Simulation summary

[r²SCAN+rVV10] a single Co adatom at an A step (with a square microfacet) of Pd(111) (remark: the adatom is metastable, as it's lower once it enters or rearranges the surface; the slab's magnetism may be an artefact): step-foot site energy referenced to the terrace = -0.941 eV
[r²SCAN+rVV10] isolated Zr adatom at the A step of stepped Os(0001) (square microfacet): step-foot site energy referenced to the terrace = -1.426 eV
[r²SCAN+rVV10] isolated Au adatom at the B-type step (triangular microfacet) on Al(111): step-foot site energy referenced to the terrace = -0.885 eV